| crystal | system | method | transition-state energy relative to the adsorbed reactant [eV] | energy of the activated complex relative to the reactant in the gas phase [eV] |
|---|---|---|---|---|
| reaction Ru(PhEt)(chd)* → Ru(cyclo[C(CHCH3)CHCHCHCHCH])(chd)* + H* on Ru(10-11) | PhEt: ethylbenzene, chd: 1,3-cyclohexadiene | RPBE//rev-vdW-DF2 | 0.86 | 0.81 |